First-principles data

According to rev-vdW-DF2, Cl in place of one Si atom 0.6 Å below the Si-terminated hexagonal MoSi2(10-11) surface (Cl relaxes off the site) has a Cl height above the topmost atoms of the clean surface of 0.25 Å, a Cl displacement from the ideal lattice site of 1.42 Å, a nearest-neighbor Cl–Mo distance of 2.46 Å, an AIM atomic charge q_Cl of -0.57 e and a maximum host-atom displacement of 1.04 Å.

According to rev-vdW-DF2, Cl in place of one Si atom 0.6 Å below the Si-terminated C54-TiSi2(111) surface (axes a < b < c, Cl relaxes off the site) (remark: the clean surface is partly reconstructed) has a Cl height above the topmost atoms of the clean surface of 0.13 Å, a Cl displacement from the ideal lattice site of 1.21 Å, a nearest-neighbor Cl–Ti distance of 2.44 Å, an AIM atomic charge q_Cl of -0.71 e and a maximum host-atom displacement of 0.31 Å.